Simulation summary

K2MnS2 (Ibam, #72) was studied in GGA-PBEsol, where its conduction-band effective mass equals 3.90 mₑ.
Within HSE, Rb2LiMnH6 (P-3m1) is found to have a conduction-band effective mass of 0.99 mₑ.
Within DFT-LDA, Ag3InP2O8 (C2/m, #12) (+3% biaxial strain in the (001) plane, other dimensions held) is found to have a conduction-band effective mass of 0.43 mₑ.
tetragonal CHN (I4mm, #107) was studied in r2SCAN+D3(BJ), where its conduction-band effective mass equals 1.03 mₑ.
Within DFT-LDA, Zn3InAlSe6 (R3, #146) (+3% biaxial strain in the (0001) plane, other dimensions held) is found to have a conduction-band effective mass of 0.11 mₑ.
Ga4Al2AsSb5 (C2, #5) (-0.5% biaxial strain in the (001) plane) was studied in GGA-PBEsol, where its conduction-band effective mass equals 0.04 mₑ.
Within r²SCAN, Sc3GaAl4N8 (Cm, #8) (+1% biaxial strain in the (010) plane) is found to have a conduction-band effective mass of 0.35 mₑ.
Within HSE, antiferroelectric PbZrO3 is found to have a conduction-band effective mass of 0.37 mₑ.
MgZn4S3Se2 (R3m, #160) was studied in GGA-PBEsol, where its conduction-band effective mass equals 0.15 mₑ.
Sr2Ca2Bi2Se (I4/mmm, #139) was studied in r²SCAN, where its conduction-band effective mass equals 0.10 mₑ.
Within r²SCAN, BiNbO4 (Cmc2_1, #36) is found to have a conduction-band effective mass of 0.90 mₑ.
MgMoN2 (P6_3mc, #186) was studied in r²SCAN, where its conduction-band effective mass equals 0.57 mₑ.
Ba3HfTi2O9 (Amm2, #38) (-2.25% biaxial strain in the (010) plane, other dimensions held) was studied in GGA-PBEsol, where its conduction-band effective mass equals 1.35 mₑ.
SeS (P1, #1) (at 6 GPa) was studied in rev-vdW-DF2 (remark: doubtful: it relaxed to a cell whose proportions differ from the given one's by over 8%), where its conduction-band effective mass equals 0.12 mₑ.
C10H4F3NO2S (P2_1/c, #14) (at 8 GPa) was studied in optB88-vdW (remark: doubtful), where its conduction-band effective mass equals 8.78 mₑ.
C6H12N2O8 (P-1, #2) (at 4 GPa) was studied in r2SCAN+D3(BJ)-ATM (remark: doubtful), where its conduction-band effective mass equals 4.21 mₑ.
Within GGA-PBEsol, ScTaN2O (P4mm, #99) (at 10 GPa) is found to have a conduction-band effective mass of 0.25 mₑ.
Within HLE16, C3BrN (P2_1/m, #11) (at 3 GPa) is found to have a conduction-band effective mass of 1.35 mₑ.
Within mBJ, MgScInSiO6 (R3, #146) (on the lattice of MgAlInSiO6) is found to have a conduction-band effective mass of 0.55 mₑ.
Within r²SCAN, Tl5Br4I (C2/m, #12) (+3% biaxial strain in the (001) plane, other dimensions held) (remark: doubtful) is found to have a conduction-band effective mass of 0.35 mₑ.
Zr2SnS2Se4 (P3m1, #156) was studied in mBEEF, where its conduction-band effective mass equals 0.53 mₑ.
C12H24N2Se2 (P-1, #2) was studied in PBEsol+D3(BJ), where its conduction-band effective mass equals 3.27 mₑ.
Na2BaSrB2O6 (Cm, #8) (+2% biaxial strain in the (100) plane, other dimensions held) was studied in HSE, where its conduction-band effective mass equals 0.50 mₑ.
Within r2SCAN+D3(BJ), InGaS3 (Cmc2_1, #36) (+2.4% biaxial strain in the (010) plane) is found to have a conduction-band effective mass of 0.22 mₑ.